DFT results

Within r2SCAN on r2SCAN+rVV10 geometries, a C atom (bonded to O and 2 C; one of 2 alike) of intact adsorbed acetylacetone (enol) on aminated monoclinic HfO2(001) (bridging NH2: 3.8 nm⁻², bridging OH: 3.8 nm⁻²) (coverage 0.95 per nm²) (remark: the surface is metastable, as it has a lower form; at best metastable, as a reacted form is lower) is found to have a Bader charge on C in the ground state of 0.49 e.
Within r2SCAN on r2SCAN+rVV10 geometries, a C atom (in C12H21O5Ti; bonded to 3 H and C; C-C 1.51 Å; one of 4 alike) of the adsorbed product of the step O-Ti(C5Me5)(OMe)2* + O3 → O-Ti(OMe)2(C5Me5O3)* (earlier: Ti(C5Me5)(OMe)3 binds at O-H and loses OMe as MeOH) on α-cristobalite SiO2(101) with 4.9 single silanols per nm² (coverage 0.61 per nm²) (remark: the product may have lower forms) is found to have a Bader charge on C in the ground state of -0.03 e, a final-state Bader charge of C, including the core-hole charge of -1.13 e, an adsorbate Bader electron gain in the core-hole state (overstates charge transfer) of 0.05 and a full span of initial-state C 1s XPS shifts within the set of like atoms (highest − lowest) of 0.49 eV.
Within r2SCAN on r2SCAN+rVV10 geometries, a C atom (bonded to 3 H and C; one of 2 alike) of intact adsorbed ZnEt2 on bare a-Al2O3 (coverage 0.90 per nm²) (remark: one small patch, and a learned potential made the glass; at best metastable, as a reacted form is lower; a bond of the surface opens) is found to have a Bader charge on C in the ground state of 0.01 e, a final-state Bader charge of C, including the core-hole charge of -1.08 e, an adsorbate Bader electron gain in the core-hole state (overstates charge transfer) of 0.10 and a full span of initial-state C 1s XPS shifts within the set of like atoms (highest − lowest) of 0.23 eV.
Within r2SCAN on r2SCAN+rVV10 geometries, a C atom (in C3H5O2; bonded to 3 H and C) of reacted EtCOOH (split into C3H5O2 (on Zr) and H (on O)) on bare monoclinic ZrO2(-111) (coverage 0.75 per nm²) (remark: other products may be lower) is found to have a Bader charge on C in the ground state of 0.04 e, a final-state Bader charge of C, including the core-hole charge of -1.10 e and an adsorbate Bader electron gain in the core-hole state (overstates charge transfer) of 0.11.
B on Si's site next to Ga on Si's site in 4H-SiC in P63mc (4H polytype, charge 0, on the Si site with 4 C at 1.89 to 1.90 Å) was studied in r2SCAN meta-GGA, where its Q_C (Bader, single atom at r = 3.3 Å from the defect centre) equals -2.50 e, its Q_C (Bader, single atom at r = 3.4 Å from the defect centre) equals -2.23 e, its avg. Bader charge (2 Si sites, 3.4 Å from defect center) equals 2.76 e, its Q_Si (Bader, single atom at r = 4.0 Å from the defect centre) equals 2.75 e, its Q_Si (Bader, single atom at r = 4.1 Å from the defect centre) equals 2.75 e and its Q_C (Bader, single atom at r = 6.0 Å from the defect centre) equals -2.72 e.
Within r2SCAN on r2SCAN+rVV10 geometries, a C atom (bonded to 2 H, N and C; one of 3 alike) of intact adsorbed NEt3 on hydroxyl-covered anatase TiO2(001) with a terminal OH density of 4.7 × 10¹⁴ cm⁻² (coverage 0.78 per nm²) (remark: the real surface's full reconstruction is left out; at best metastable, as a reacted form is lower) is found to have a Bader charge on C in the ground state of 0.27 e, a final-state Bader charge of C, including the core-hole charge of -0.77 e and an adsorbate Bader electron gain in the core-hole state (overstates charge transfer) of 0.13.
A C atom (in a molecule with no bond to the surface; bonded to 2 O and C) of intact adsorbed acetic acid on amorphous Si3N4 with 4.3 NH2 and 4.3 NH per nm² (coverage 0.86 per nm²) was studied in r2SCAN on r2SCAN+rVV10 geometries (remark: one small patch, and a learned potential made the glass; the surface is metastable, as it has a lower form; less sure, as electrons probably drifted into a level that the hole pulls down), where its final-state Bader charge of C, including the core-hole charge equals 0.48 e and its adsorbate Bader electron gain in the core-hole state (overstates charge transfer) equals 0.23.
A C atom (bonded to 3 H and C; one of 8 alike) of intact adsorbed Hf(NEt2)4 on Ru(0001), with a quarter layer of O in hcp hollows (2×2) (coverage 0.57 per nm²) was studied in r2SCAN on r2SCAN+rVV10 geometries (remark: the hole is probably overscreened in this small cell; a charge-transfer final state, so the main line may lie higher), where its final-state Bader charge of C, including the core-hole charge equals -1.07 e and its adsorbate Bader electron gain in the core-hole state (overstates charge transfer) equals 0.52.
Within r2SCAN on r2SCAN+rVV10 geometries, a C atom (bonded to 2 F, and to 2 Mo of the surface) of intact adsorbed CF2 on Mo(110)-(2×1)-O (θ = 1/2, 3-fold hollow sites) (coverage 0.89 per nm²) is found to have a Bader charge on C in the ground state of 0.61 e, a final-state Bader charge of C, including the core-hole charge of 0.08 e and an adsorbate Bader electron gain in the core-hole state (overstates charge transfer) of 0.98.
Within r2SCAN on r2SCAN+rVV10 geometries, a C atom (bonded to H, 2 C and Co; one of 5 alike) of intact adsorbed CoCp2 on clean (010)-oriented NiSi surface (Pnma convention, b shorter than a and c) (coverage 0.89 per nm²) (remark: the thin slab distorts; the surface is metastable, as it has a lower form; partly dissociated, with a bond stretched by over 18%; a bond of the surface opens) is found to have a Bader charge on C in the ground state of 0.04 e, a final-state Bader charge of C, including the core-hole charge of -1.23 e, an adsorbate Bader electron gain in the core-hole state (overstates charge transfer) of 0.84 and a full span of initial-state C 1s XPS shifts within the set of like atoms (highest − lowest) of 0.21 eV.
A C atom (in C6H16NSi; bonded to H, N and 2 C; one of 2 alike) of reacted SiH3(NiPr2) (split into C6H16NSi (on O) and H (on Zn)) on hydroxylated wurtzite ZnO(0001) (5.6 bridging OH/nm²) (coverage 0.92 per nm²) was studied in r2SCAN on r2SCAN+rVV10 geometries (remark: the slab has an unscreened polarization field; other products may be lower), where its Bader charge on C in the ground state equals 0.41 e, its final-state Bader charge of C, including the core-hole charge equals -0.71 e, its adsorbate Bader electron gain in the core-hole state (overstates charge transfer) equals 0.11 and its full span of initial-state C 1s XPS shifts within the set of like atoms (highest − lowest) equals 0.14 eV.
Within r2SCAN on r2SCAN+rVV10 geometries, a C atom (bonded to 2 H and 2 C) of intact adsorbed EtCOOH on clean Ge(100)-p(2×2) surface with asymmetric dimers (coverage 0.78 per nm²) (remark: less sure, as electrons probably drifted into a level that the hole pulls down) is found to have a final-state Bader charge of C, including the core-hole charge of -1.08 e and an adsorbate Bader electron gain in the core-hole state (overstates charge transfer) of 0.23.